BiSbTe₃ [#10], Cr at the Sb position (CrSb), an ordered alloy | r²SCAN+rVV10 with HSE06 band edges (remark: a charge may not be stable; this method missed its lab check) | highest stable charge state: 0.00 e | minimum stable charge state: -1 e
Si₂CN₄ [#41], W at the C position (WC) | hybrid DFT (HSE06) (remark: spin-orbit coupling matters here, and is left out; less sure for a partly filled d or f shell; the host's gap may be too narrow) | (-1/-2) double acceptor level above the valence band: 3.99 eV | (-1/-2) double acceptor level below the conduction band: 1.80 eV
gaseous NiCl(tmeda), name: chloro(tetramethylethylenediamine)nickel | ωB97M-V//ωB97X-D3(BJ) (remark: not checked against measurements) | AIE: 6.06 eV
InP, S at the P position neighboring Be at the In position (SP–BeIn), charge 0, atom: Be with 3 P at 2.22 Å and 1 S at 2.36 Å, part of the defect | r²SCAN ΔSCF (remark: such values missed their lab check, which had only other elements; one k-point can split like atoms by about 0.3 eV; functionals differ on Be's initial-state shifts) | Be 1s BE shift due to initial-state effects, relative to the Be-on-In defect at q = -1: 0.58 eV | core-hole screening contribution to the Be 1s binding-energy shift with respect to substitutional Be_In with charge -1: 0.19 eV
reaction AlH(CH3)2* → AlH(CH3)* + CH3* on Al/Ni-terminated NiAl(110) precovered with 3.0 (EtCp) per nm², 1.64 nm² cell | rev-vdW-DF2 (remark: the saddle has no imaginary mode on a rigid slab) | aluminum-carbon distance in the activated complex (bond being broken): 2.85 Å | transition-state net Bader charge of the adsorbate: -0.08 e | E_ZPE(TS) − E_ZPE(IS): -0.03 eV
amorphous ternary oxide containing indium and gallium in a mole ratio of 1 to 5, Ga atom (neighbours O at 1.82, 1.86, 1.87 and 1.94 Å; nearest metal Ga at 2.99 Å; 4.05 Å from the defect) at an O vacancy holding one H (charge 0; as H on metal; the missing O was bonded to 3 Ga; nearest metals Ga at 2.1 Å, Ga at 2.3 Å, Ga at 2.5 Å, Ga at 3.2 Å and In at 3.4 Å) | HSE06 on r²SCAN geometries (remark: a learned potential made the glass; this form is never the stable one in HSE06) | s-orbital spin population in the atom's PAW sphere: 0.013 electrons | on-site p spin magnetisation within the PAW radius: 0.020 electrons | local d spin magnetization in the PAW sphere: 0.011 electrons
a-SiO₂ surface at a coverage of 4.1 OH/nm², band of the antisymmetric deformation of CH3 bonded to C (mixed with the antisymmetric deformation of CH3 bonded to N; scissor of CH2 bonded to C and N; 5 modes per cell) at the reacting site before the step (O)2Hf(NEtMe)2* + H2O → (O)2Hf(NEtMe)(OH)* + HNEtMe (earlier: Hf(NEtMe)4 binds at O-H and loses NEtMe as HNEtMe, then the grafted group loses NEtMe as HNEtMe to another O-H), 1.5 nm² cell | r²SCAN+rVV10 (remark: such values missed their lab check in r2SCAN+rVV10; one small patch, and a learned potential made the glass) | lower end of the band's harmonic frequency range: 1469 cm^-1 | harmonic vibrational frequency of the band's highest mode: 1499 cm^-1
fluorinated (111) facet of bixbyite In₂O₃ carrying 3.4 F per square nanometre, ligand transfer F* + HCl → Cl* + HF, which hands Cl to a top In atom (originally bonded to 3 O and 3 F), 1.78 nm² cell | r²SCAN+rVV10 (remark: this method missed its lab check on barriers; a barrierless path may exist; the reagent may bind far more strongly at the surface's O) | intrinsic activation energy (relative to the adsorbed reactant): 0.31 eV | overall activation energy with desorption included, taken as the largest climb from any state to a later one: 1.10 eV
wurtzite GaN [P63mc], Al on Ga's site next to a vacancy of Ga, net spin 3 μB at charge 0 and 2 μB at charge -1 | DD-r²SCAN (remark: the spin is unsure; such values missed their lab check) | vertical emission energy for recombination of a conduction band electron with the defect in charge state 0: 1.46 eV | vertical photoionization energy for electron emission from charge state -1: 2.56 eV | photon energy of vertical emission on hole capture at charge -1, if radiative: 1.13 eV | E_abs for hole photoemission to the valence band from q = 0 (vertical): 2.23 eV
V_O + H near the interface of a-HfO₂ on a-Al₂O₃, 0.9 Å into the amorphous HfO2 from interface 1 | hybrid DFT (HSE06) (remark: one site in one model; shallow levels aren't counted; the passivant doesn't stay bonded at the defect; includes a wider rearrangement of the stack; its depth differs with its charge) | q(E_F = E_VBM), a-HfO₂: 3 e | thermodynamically stable charge state for E_F at the a-HfO₂ CBM: -1 e
reaction Si2H6* → 2 SiH3* on Ni-terminated δ-Ni2Si(100) (axes b < a < c) precovered with 5.7 CO per nm², 1.05 nm² cell | optB88-vdW//rev-vdW-DF2 (remark: not checked against measurements; an adsorbate has partly split; it may split as it lands; the layer rearranges into a higher form than its reference, and a lower one may exist) | reaction energy at infinite separation of the adsorbed species: -0.83 eV
TaSi₂ [#180], self-supporting film (orientation (0001), thickness 1.75 nm), 8 atomic layers, 300 K, current along [11-20] | RPBE on rescaled r²SCAN geometries (remark: not checked against measurements) | ballistic electrical conductance per unit width with a rigid -0.2 eV shift of the Fermi level: 10.1 G₀/nm | ballistic electrical conductance per unit width with a rigid -0.1 eV shift of the Fermi level: 11.4 G₀/nm | ballistic electrical conductance per unit width with a rigid +0.1 eV shift of the Fermi level: 10.7 G₀/nm | ballistic electrical conductance per unit width with a rigid +0.2 eV shift of the Fermi level: 10.6 G₀/nm
reaction of HF with Si(OH)F₂–OSiH₃ (model compound for SiO₂) that cleaves the Si–O linkage in aqueous solution, 4 further explicit waters, etchant at 1 mol/L, associative path | DLPNO-CCSD(T)/CBS//B3LYP-D4 plus ωB97M-V/SMD solvation (remark: this method missed its lab check) | Gibbs free energy of association of the separated reactants into the reactant complex at 25 °C: 24.6 kJ mol⁻¹ | ΔG at 25 °C from the separated reactants to the first transition state (Si–F bond formation with hydrogen transfer): 49.1 kJ mol⁻¹ | free energy ΔG of the reaction intermediate referenced to infinitely separated reactants (adduct, 25 °C): 12.5 kJ mol⁻¹ | free energy of the second transition state (Si–O bond breaking and hydrogen transfer) with respect to the isolated reactants at 25 °C: 33.3 kJ mol⁻¹ | Gibbs free energy of the product complex relative to the separated reactants at 25 °C: 26.4 kJ mol⁻¹
the gas-phase dissociative electron attachment e⁻ + NbMe5 → NbMe4 + CH3⁻ | CCSD(T)//ωB97X-D3(BJ) (remark: not checked against measurements) | thermodynamic energy threshold E_thr at 0 K: 1.95 eV
initially bare hexagonal La2O3(0001), after adsorbing 5.8 HBr per nm², 1.20 nm² cell | r²SCAN+rVV10 (remark: a rebuilt layer, which a real surface needn't reach; from a provisional projection) | pre-modification mean ICOHP of the back bonds to La that survive, at surface O that becomes bonded to 1 added H: -2.35 eV | average O-La back-bond ICOHP after surface modification (unbroken bonds, surface O with 1 added H): -1.83 eV
the transition state for diffusion of F into the Mo(111) surface, the most weakly bound atom of an adsorbed layer of 5.8 F atoms/nm² (3 per cell), with the others left on the surface, between its most stable site on the surface and that up to 2.15 Å deep | rev-vdW-DF2 | height of F relative to the top atomic plane of the clean surface: -1.42 Å | distance between F and the closest Mo atom: 2.03 Å | minimum separation between this F and the remaining F adatoms: 3.76 Å | AIM atomic charge q_F: -0.80 e